Computed values

Formula; Space group; Case; Method; Result
tetragonal Zr₂Rh₂Au; P4/mbm; (100) surface, 3.7 Å thick layer; rev-vdW-DF2; density of states within about 0.2 eV of the Fermi level 1.343 states/eV per atom
hexagonal Sc₃C₂Sb; P6₃/mmc; Sc_Sb⁰, 36 atoms per supercell, pure elements as reference; PET-OMat-S (machine-learned potential); defect formation energy 1.05 eV
YAlO3; -; (010) film, about 11 Å thick (on the ordered crystal's own axes), with S for the outermost O; DFT (PBEsol); computed band gap 1.91 eV
tetragonal perovskite PbTiO₃; -; Cr_Ti, substitution level 1/8; DFT (r2SCAN); net spin moment of the cell 2 μB